Simulation summary

We ran r²SCAN on Ag3AuIn5Sn3 (space group Cm) and found that its density is 8.220 g/cm³, its mean distance to the nearest neighbour is 2.869 Å, its lattice constant a is 9.381 Å, its lattice constant b is 9.372 Å, its lattice constant c is 8.151 Å and its β of the conventional cell is 125.1 °.
We ran v2-sregTM on orthorhombic Mn2C (space group No. 58) and found that its density of states within about 0.2 eV of the Fermi level is 0.805 states/eV per atom, its spin polarisation near the Fermi level is 28.00 % and its largest spin moment on one atom is 2.020 μB.